| formula | case | theory | remark | result |
|---|---|---|---|---|
| slab of Ge(111) whose top-layer atoms are each capped with one H | etch step (*Ge)SiI3 + H2O(g) → *GeH + SiI3(OH)(g) (H2O breaking the last Si-Ge back bond), simulation cell of 1.25 nm² | rev-vdW-DF2//r2SCAN+rVV10 | not checked against measurements | adsorption energy before reaction (negative if bound) -0.21 eV; reaction energy (from the separated reactants to the separated products) -0.08 eV; reaction energy (from the separated reactants to the adsorbed products, before desorption) -0.51 eV; desorption energy of the gaseous product 0.43 eV |
| silicon (100) surface in the 2×1 reconstruction with one chlorine atom at each end of every dimer | etch step (*Ge)(*Si)(*SiCl)SiCl + Cl2(g) → (*Si)(*SiCl)SiCl2 + *GeCl (Cl2 breaking the Si-Ge back bond; Ge in place of one of the site's Si neighbours), simulation cell of 1.18 nm² | rev-vdW-DF2//r2SCAN+rVV10 | not checked against measurements | adsorption energy before reaction (negative if bound) -0.17 eV; reaction energy (from the separated reactants to the product) -1.31 eV |
| low-cristobalite SiO2(101) carrying 4.9 single (Q³) SiOH groups per 100 Å² | reaction O-SiCl3* + H2O2 → O-SiCl2(OOH)* + HCl (co-reactant's ligand exchange; following O-H* + SiCl4 → O-SiCl3* + HCl; the grafted Si is bonded to one O of the surface), in-plane supercell area of 1.63 nm² | rev-vdW-DF2//r2SCAN+rVV10 | not checked against measurements | adsorption energy before reaction (negative if bound) -0.62 eV; reaction energy (from the separated reactants to the separated products) -0.03 eV; reaction energy (from the separated reactants to the separated products, at the best site found) -0.31 eV; reaction energy (from the separated reactants to the adsorbed products, before desorption) -0.49 eV; desorption energy of the gaseous product 0.46 eV |